Calculated properties

Calculations on O-site N (NO) in monoclinic HfO2 (P2_1/c, #14) (threefold O site, charge +4, 1 unpaired electron(s), N relaxed off-site into an interstitial-plus-vacancy-like configuration) with PBEsol yield a minimum principal value of the onsite force-constant tensor Φ_ii of the nitrogen atom of 7.0 eV/Å², a middle eigenvalue of the on-site force-constant matrix of N of 29.5 eV/Å² and an on-site IFC of N (stiffest axis) of 36.2 eV/Å².
Calculations on the reaction O-H* + O-Mg(EtCp)* → (O)2Mg* + EtCpH (later ligand exchange; following O-H* + Mg(EtCp)2 → O-Mg(EtCp)* + EtCpH; the grafted Mg is bonded to one O and one OH of the surface) on a-SiO2 surface with an areal OH density of 4.1 × 10¹⁴ cm⁻² (1.45 nm² surface cell) with HSE06-D3(BJ)//r2SCAN+rVV10 with a ωB97M-V cluster correction (remark: not checked against measurements; one patch of a glass that a learned potential made) yield an energy of reaction including desorption of the gaseous product of 2.14 eV, a reaction energy to the bound products, pre-desorption of 0.08 eV and a ΔE_des (gaseous product) of 2.06 eV.
Calculations on the surface reaction IrO(ads) → Ir(ads) + O(ads) on Ir(100) with harmonic transition-state theory on RPBE//rev-vdW-DF2 (remark: a much lower path may exist) yield a log10(k_1/s⁻¹), forward step, T = 200 °C of -8.4, a log10(k_1/s⁻¹), forward step, T = 300 °C of -4.7, a log10(k_1/s⁻¹), forward step, T = 400 °C of -2.1 and a log10 k_b (s⁻¹ per site, unit coverages) at 300 °C of 5.7.
Calculations on Pb adatom on free-standing 1H-WSe2 monolayer with a WSe_3 vacancy cut from the upper face, one W removed with three of its Se neighbours with rev-vdW-DF2 on r2SCAN+rVV10 geometries (remark: the same calculation in r2SCAN+rVV10 missed its lab check) yield an E_ads at the most favorable site, referenced to the isolated atom, positive for binding of 3.14 eV, a saddle-point energy for permeation relative to the free atom of -1.88 eV, a relative energy of the deepest site (zero: adatom on pristine sheet) of -2.20 eV and a transition-state energy for passing through the sheet, relative to an adatom on the pristine sheet of -0.94 eV.
Calculations on a Pt–Na defect pair (Pt_Si–Na_i) in diamond cubic Si (Fd-3m, #227) (charge 0, spin 1/2, about C1 symmetry, nucleus: Si with 1 Pt at 2.32 Å and 3 Si at 2.33 to 2.38 Å, 2.32 Å from the atom with the most spin) with DD-PBE0 on HSE06 geometries (remark: the ground state is unsure; the isotropic part lacks core polarization) yield a ²⁹Si isotropic hyperfine coupling constant of -46.8 MHz and an anisotropic ²⁹Si hyperfine constant b (A∥ = a + 2b) of -10.9 MHz.
Calculations on the etch step (*N)3SiF + FNO(g) → (*N)2SiF2 + *N(NO) (FNO breaking the Si-N back bond) on amorphous Si3N4 surface with 4.3 F/nm² and 4.3 NH/nm² (at the Si atom initially bonded to one F (1.58 Å) and three N (1.73, 1.77, 1.80 Å), 1.77 Å bond cleaved, 1.16 nm² surface cell) with rev-vdW-DF2//r2SCAN+rVV10 (remark: not checked against measurements; one patch of a glass that a learned potential made; one site of one small amorphous model; the surface is metastable, as it has a lower form) yield an adsorption energy ΔE_ads of the unreacted species (more negative = more strongly bound) of -0.43 eV and a reaction energy from separated reactants to product at the most favorable site found of -1.35 eV.
With r2SCAN, we obtain for one impact of a neutral 75 eV Ar atom on clean Mo(110) (launched straight down at a 0 K slab, toward a spot 0.1 Å from the highest Mo atom, on a line 0.10 Å from a top Mo and 1.47 Å from another Mo 2.1 Å below the top) (remark: not checked against measurements; a longer run might end differently; not converged with the k-mesh; one trajectory, not a mean) a net energy change of the relaxed slab plus any departed species at rest, relative to the pristine slab and the free projectile of 2.99 eV.
With LAK on r2SCAN geometries, we obtain for a Ga atom (bonded to 5 O; 3.95 Å from the defect) at an O vacancy with one H 2.2 Å away (charge -1; as H on metal; the missing O was bonded to 3 Ga; the metals nearest to the vacant site are Ga at 1.5 Å, Ga at 1.6 Å, Ga at 2.2 Å, In at 3.2 Å and Ga at 3.4 Å) in amorphous ternary oxide containing indium and gallium in a mole ratio of 1 to 5 (remark: such values missed their lab check; a learned potential made the glass; metals trap two of the electrons, and in HSE06 such forms are almost never as stable as charge +1) a ⁷¹Ga quadrupolar coupling constant C_Q of -20.5 MHz.